{"compound": "Sc5In2AlN8", "space_group": "P2/m", "system": "neutral H interstitial, 32-atom cell", "method": "r²SCAN", "computed width of the largest electronic gap close to E_F [eV]": 1.631, "computed highest occupied to lowest unoccupied eigenvalue gap [eV]": 0.000}